| Formula | Space group | Case | Theory | Remark | Result |
|---|---|---|---|---|---|
| aluminium vanadate (AlVO$_{4}$) | I-4m2 | (100) slab, 3.7 Å thick film | DFT (PBE) | - | VBM depth below vacuum 7.77 eV |
| CoC$_{2}$N$_{2}$S$_{2}$ | C2/m | two-dimensional crystal, 1 ML | r2SCAN+rVV10 | - | maximum site-projected spin moment 2.463 μ_B |
| SnGe$_{2}$Sb$_{2}$Te$_{6}$ | Cm | Bi$_\text{Ge}$ (site 1 of 2), 1 in every 6 substituted | r2SCAN+rVV10 | doubtful | density of electronic states g(E) within roughly 0.4 eV on either side of the Fermi level 0.229 states/eV per atom |
| Co$_{3}$Cu | Pm-3m | (111) slab, 4.1 Å thick film | DFT (PBE) | - | net magnetic moment μ 1.33 μ_B/atom |